Simulation summary

amorphous Zr66Sc22Al6Nb6 oxide was studied in r2SCAN+rVV10 (remark: a learned potential made the glass), where its ε∞ equals 4.57 and its static permittivity εs equals 22.4.
Within HSE06 hybrid DFT, an interstitial F atom (F_i) in glassy O-Ta (28.6 at.% Ta, balance O) (mean over sites) (remark: this method failed its lab check; a learned potential made the glass) is found to have a charge-state transition level (0/1-) referenced to the VBM of 0.97 eV and a charge-state transition level (0/1-) under the CBM of 3.91 eV.
Within r2SCAN+rVV10, amorphous Al40Mg31Si29 oxide (remark: a learned potential made the glass) is found to have a mass density of 2.898 g/cm^3, a Young's modulus of elasticity of 110.276 GPa, a ⟨CN_cation⟩ of 4.483, a mean bond length of 1.840 Å and a formation energy E_f of -3.077 eV/atom.
amorphous Si71Ba19P10 oxide was studied in r2SCAN+rVV10 (remark: a learned potential made the glass), where its k_min(300 K) in the Cahill-Pohl model equals 0.86 W m-1 K-1, its high-temperature minimum thermal conductivity (Cahill model) equals 0.95 W m-1 K-1, its compressional wave velocity equals 4.71 km s⁻¹ and its transverse sound velocity equals 2.75 km s⁻¹.
An Y-for-Al substitution (Y_Al) in glassy O-Al-Mg (28.6 at.% Al and 14.3 at.% Mg, balance O) was studied in HSE06 hybrid DFT (remark: this method missed its lab check; a learned potential made the glass; only 2 of 6 sites gave a value), where its SD of vertical charge transition level from E_VBM across defect sites (q: +1 → 0) equals 0.11 eV and its SD of vertical charge transition level from E_VBM across defect sites (q: -1 → 0) equals 0.02 eV.
glassy Se0.48Te0.27As0.14Ge0.11 was studied in r2SCAN with HSE06's shift (remark: a learned potential made the glass), where its index of refraction (n) for 1550 nm light equals 3.084.
glassy Ti0.91Al0.09Ox was studied in r2SCAN+rVV10 (remark: a learned potential made the glass), where its mean Born effective charge of aluminum equals 3.34 e, its mean Born effective charge of oxygen equals -2.63 e and its mean Born effective charge of titanium equals 5.32 e.
glassy Ti0.85Pb0.15Ox was studied in r2SCAN+rVV10 (remark: a learned potential made the glass; this method failed its lab check; its conductivities tend to be low), where its κAF(600 K) equals 1.18 W m-1 K-1.
Within a learned potential, glassy Al0.47Si0.29Ta0.19Ti0.05O1.86 is found to have a mass density of 3.649 g/cm^3, an atomic number density ρ0 of 71.934 atoms/nm³ and a ⟨CN_cation⟩ of 4.462.
Within r2SCAN meta-GGA, amorphous Zr51P20Ta19Cu10 (remark: a learned potential made the glass) is found to have a Kubo–Greenwood ρdc at room temperature of 191 micro-ohm cm.
Within r2SCAN+rVV10, glassy Si0.61Ga0.39O1.8 (remark: a learned potential made the glass; the cells have voids) is found to have an ε∞ of 2.45 and a static permittivity εs of 5.62.
melt-quenched amorphous (SiO2)0.701(Al2O3)0.149(La2O3)0.117(B2O3)0.032 was studied in r2SCAN meta-GGA (remark: a learned potential made the glass), where its ε(0) equals 7.633.
Within r2SCAN+rVV10, glassy silicon calcium oxynitride (Si0.91Ca0.09O1.184N0.484) (remark: a learned potential made the glass; this method failed its lab check; its conductivities tend to be low) is found to have a κAF(100 K) of 0.445 W m-1 K-1, a κAF(150 K) of 0.655 W m-1 K-1, a κAF(200 K) of 0.807 W m-1 K-1, a κAF(250 K) of 0.918 W m-1 K-1, a κAF(400 K) of 1.12 W m-1 K-1 and a κAF(500 K) of 1.19 W m-1 K-1.
glassy Zr0.58Hf0.27La0.15O1.93 was studied in r2SCAN+rVV10 (remark: a learned potential made the glass), where its harmonic specific heat at 500 K equals 0.430 J g⁻¹ K⁻¹ and its harmonic specific heat at 600 K equals 0.443 J g⁻¹ K⁻¹.
Within r2SCAN+rVV10, amorphous Sb20Ag15Ge15Se50 (remark: a learned potential made the glass) is found to have a harmonic specific heat at 100 K of 0.208 J g⁻¹ K⁻¹, a harmonic specific heat at 150 K of 0.239 J g⁻¹ K⁻¹, a harmonic specific heat at 200 K of 0.253 J g⁻¹ K⁻¹, a harmonic specific heat at 250 K of 0.260 J g⁻¹ K⁻¹, a harmonic specific heat at room temperature of 0.264 J g⁻¹ K⁻¹ and a harmonic specific heat at 400 K of 0.269 J g⁻¹ K⁻¹.
amorphous W76B24 was studied in r2SCAN meta-GGA (remark: a learned potential made the glass), where its harmonic specific heat at 100 K equals 0.0975 J g⁻¹ K⁻¹, its harmonic specific heat at 150 K equals 0.121 J g⁻¹ K⁻¹, its harmonic specific heat at 200 K equals 0.136 J g⁻¹ K⁻¹, its harmonic specific heat at 250 K equals 0.145 J g⁻¹ K⁻¹, its harmonic specific heat at room temperature equals 0.152 J g⁻¹ K⁻¹ and its harmonic specific heat at 400 K equals 0.161 J g⁻¹ K⁻¹.